rhombohedral chromium sulfide (CrS) (space group R-3)
functional: r2SCAN+rVV10
formation energy per atom: -0.77 eV atom⁻¹
measured: CrS (phase not stated): formation enthalpy = -37.2 kcal/mol (298 K)

monoclinic lutetium hafnium tantalum oxide (LuHfTaO6) (space group Cc)
functional: r2SCAN meta-GGA
formation energy per atom: -3.58 eV atom⁻¹